DFT results

Task: estimate the PBE result for Na<sub>2</sub>LiFeF<sub>6</sub> (P-3m1) (remark: doubtful).
Answer: harmonic mean of the directional hole effective masses 6.308 mₑ

Q: What does LDA give for beta-TaNO (uniaxial [100] strain of +0.75%) (remark: doubtful)?
A: The harmonic mean of the directional hole effective masses is 1.186 mₑ.

Q: What does PBE give for SnSiO4 (F-43m) (remark: doubtful)?
A: The harmonic mean of the directional hole effective masses is 2.554 mₑ.

Q: What does AM05 give for Ba<sub>2</sub>MgF<sub>6</sub> (P-3m1)?
A: The harmonic mean of the directional hole effective masses is 6.872 mₑ.

Q: What does PBE give for ScGaAlN<sub>3</sub> (I4mm)?
A: The harmonic mean of the directional hole effective masses is 0.323 mₑ, the G<sub>Hill</sub> is 143.1 GPa, the VRH Young's modulus is 348.5 GPa, the elastic stiffness c11 is 418.1 GPa and the elastic stiffness c12 is 37.59 GPa.

Q: What does r2SCAN give for Sc3GaH12 (R-3m) (remark: doubtful)?
A: The harmonic mean of the directional hole effective masses is 0.606 mₑ.

Q: What does LDA give for HgZn2S3 (P3m1) (-1% biaxial strain in the (0001) plane)?
A: The harmonic mean of the directional hole effective masses is 0.285 mₑ.

Task: estimate the PBEsol result for Na<sub>3</sub>WN<sub>3</sub> (Cc) (remark: doubtful).
Answer: harmonic mean of the directional hole effective masses 3.083 mₑ

Task: estimate the PBE result for HfGeSi<sub>4</sub>N<sub>8</sub> (Pm) (biaxially strained by +1.2% in the (001) plane).
Answer: harmonic mean of the directional hole effective masses 1.356 mₑ

Task: estimate the MS2 result for Ga2AlPAs2 (Cm).
Answer: harmonic mean of the directional hole effective masses 0.219 mₑ

Task: estimate the r2SCAN result for a two-dimensional structure of Bi<sub>3</sub>SbTe<sub>6</sub> (under an in-plane biaxial strain of +1.6%) (remark: doubtful).
Answer: harmonic mean of the directional hole effective masses 0.599 mₑ

Task: estimate the r2SCAN result for HfZrO<sub>4</sub> (Pc) (pressure: 3 GPa) (remark: doubtful).
Answer: harmonic mean of the directional hole effective masses 2.614 mₑ

Task: estimate the MS2 result for LiInO<sub>2</sub> (R-3m) (remark: doubtful).
Answer: harmonic mean of the directional hole effective masses 1.163 mₑ

Task: estimate the PBE result for ZnSiN<sub>2</sub> (R3m).
Answer: harmonic mean of the directional hole effective masses 0.530 mₑ

Q: What does r2SCAN give for KMgLaH<sub>6</sub> (P3m1)?
A: The harmonic mean of the directional hole effective masses is 1.111 mₑ.

Task: estimate the PBE result for YNbO<sub>4</sub> (P-4m2).
Answer: harmonic mean of the directional hole effective masses 1.366 mₑ

Q: What does RPBE give for KTlI<sub>2</sub> (P-3m1)?
A: The harmonic mean of the directional hole effective masses is 1.727 mₑ, the G<sub>Hill</sub> is 4.71 GPa, the VRH Young's modulus is 12.32 GPa, the elastic stiffness c11 is 15.24 GPa and the elastic stiffness c12 is 8.49 GPa.

Task: estimate the PBEsol+D3 result for AgPO<sub>3</sub> (R3m).
Answer: harmonic mean of the directional hole effective masses 2.539 mₑ

Q: What does PBEsol give for GaAl<sub>2</sub>Sb<sub>3</sub> (Imm2)?
A: The harmonic mean of the directional hole effective masses is 0.127 mₑ.

Q: What does PBE+rVV10L give for Ga<sub>4</sub>TeSe<sub>3</sub> (P3m1)?
A: The harmonic mean of the directional hole effective masses is 0.145 mₑ.

Task: estimate the LDA result for BaSrCl<sub>4</sub> (P4/mmm) (remark: doubtful).
Answer: harmonic mean of the directional hole effective masses 0.957 mₑ

Task: estimate the PBE result for SnSi4Ge5 (Imm2).
Answer: harmonic mean of the directional hole effective masses 0.098 mₑ

Q: What does GLLB-SC give for SnSiTe<sub>2</sub>F<sub>2</sub> (Pmn2<sub>1</sub>)?
A: The harmonic mean of the directional hole effective masses is 0.812 mₑ.

Task: estimate the PBEsol result for Al<sub>3</sub>InN<sub>4</sub> (I4/mmm) (uniaxial [001] strain of -1.2%) (remark: doubtful).
Answer: harmonic mean of the directional hole effective masses 0.458 mₑ